Computed values

Formula & Space group & Method & Result \\
\hline
AlAg$_3$Sr$_4$ & Pmm2 & r²SCAN & spectral reflectance R(λ) at 450 nm 51 %; spectral reflectance R(λ) at 550 nm 63 %; spectral reflectance R(λ) at 633 nm 61 %; spectral reflectance R(λ) at 650 nm 61 % \\
NpHgCl$_3$ & P$\bar{1}$ & r2SCAN+rVV10 & ⟨V$_{Bader}$⟩(Hg) 37.6 Å3; ⟨V$_{Bader}$⟩(Np) 21.0 Å3; ⟨V$_{Bader}$⟩(Cl) 30.1 Å3 \\
FeNi2Pt & P4/mmm & r²SCAN & elastic shear modulus 107 GPa; Young's modulus (Y) 276 GPa; negative ratio of transverse to axial strain 0.29; density 12.5 g/cm3; incompressibility K 220 GPa; universal elastic anisotropy (A$_U$) 0.54 \\
Sc2W4Ga3C3 & C2/c & r²SCAN & N(E$_F$) with SOC 0.41 per eV per atom \\
Y6Bi2As3Te & C2/m & r2SCAN+rVV10 & formation energy -1.57 eV/atom \\
IrMnZr$_2$ & P4/mmm & r²SCAN & Zr-4d N(E$_F$) per eV per Zr atom 0.71; Mn-3d N(E$_F$) per eV per Mn atom 0.96; Ir-5d N(E$_F$) per eV per Ir atom 0.35 \\
NiFe$_2$B & I$\bar{4}$ & r²SCAN & elastic modulus c$_{16}$ 31.8 GPa \\
PtRbSi & Cmce & r²SCAN & Bader partial charge averaged over Rb sites 0.77 e; Bader partial charge averaged over Pt sites -1.88 e; Bader partial charge averaged over Si sites 1.11 e \\
LiPtBi2 & P-3m1 & r²SCAN & absorption cross section per unit volume of a small sphere in water from 400 to 700 nm 17 μm²/μm³; absorption cross section per unit volume of a small sphere in water from 700 to 1350 nm 4.1 μm²/μm³ \\
SnAgCaSr & F$\bar{4}$3m & r²SCAN & spectral reflectance R(λ) at 450 nm 55 %; spectral reflectance R(λ) at 550 nm 44 %; spectral reflectance R(λ) at 633 nm 54 %; spectral reflectance R(λ) at 650 nm 54 % \\
SnCoS & P2$_1$/c & r2SCAN shifted to the HSE06 gap & refractive index n (λ → ∞) 4.97; electronic part of the relative permittivity (ε$_{el}$) 24.7; real part of the complex refractive index at 589 nm 4.33; Δn(λ → ∞) 0.181; Δn at 589 nm 0.192; direct absorption onset at α = 1 μm⁻¹ 0.77 eV \\
cubic Zn-Cl boracite (Zn$_3$B$_7$O$_{13}$Cl) & - & r²SCAN & distance to the convex hull 16 meV per atom; cohesion energy 5.93 eV/atom; density 3.93 g/cm3 \\
PuK$_3$F$_6$ & P2$_1$/c & r2SCAN+U & formation energy -3.43 eV/atom \\
Y2Ni3RhGa4 & P-4m2 & r²SCAN & ħω_p (intraband, unscreened) 4.60 eV; minimum unscreened plasma energy over polarizations 3.72 eV; lowest plasmon excitation energy 14.21 eV; plasmonic figure of merit −ε′/ε″ at 633 nm 0.40; opaque-surface solar absorptance α$_{sol}$ 37 %; visible light transmission (VLT) through a 10 nm film 30 % \\
RhYSbO & P4/nmm & r²SCAN & n(Y 4d) per atom summed over filled states 1.4; Y 4d-band center vs. E$_F$ (occupied states) -5.13 eV; n(Rh 4d) per atom summed over filled states 8.4; Rh 4d-band center vs. E$_F$ (occupied states) -3.25 eV; n(Sb 5s) per atom summed over filled states 1.6; Sb 5s-band center vs. E$_F$ (occupied states) -10.59 eV \\
Ir$_3$MnLa$_2$Sb$_4$ & P$\bar{4}$m2 & r²SCAN & net magnetic moment μ 0.40 μB/atom \\